EuBiW2O9 (Pnma, #62) / B3LYP / μ_spin(Eu): 5.89 μB
UO2 (uranium(IV) oxide) (Fm-3m, #225) / r²SCAN+D4 / calculated min. direct gap: 0.45 eV; vs measured: band gap = 2.3 eV